Q: What does transition-state theory on ωB97M-V//r²SCAN+rVV10 give for H2 adsorbed on methyl-functionalized amorphous SiO2 representing SiOCH (Si-CH3 density 2.8 nm⁻², OH density 1.4 nm⁻²) after the surface reaction O-H* + WF6 → O-WF5* + HF (in-plane cell area 1.45 nm²) (remark: not checked against measurements; one patch of a glass that a learned potential made; the slab may have a lower form)?
A: The Ea(molecular desorption, 250 °C) in the Arrhenius rate law is 0.01 eV, the log10 of the rate constant for non-dissociative desorption in s⁻¹ at 150 °C is 12.3, the log10 of the rate constant for non-dissociative desorption in s⁻¹ at 250 °C is 12.3, the log10 of the rate constant for non-dissociative desorption in s⁻¹ at 350 °C is 12.3 and the log10 of the rate constant for non-dissociative desorption in s⁻¹ at 450 °C is 12.3.

Q: What does r2SCAN give for W (Im-3m, #229) (fully relaxed (110)[1-11] shear deformation)?
A: The volumetric strain at a shear strain of 21% is 1.7 %.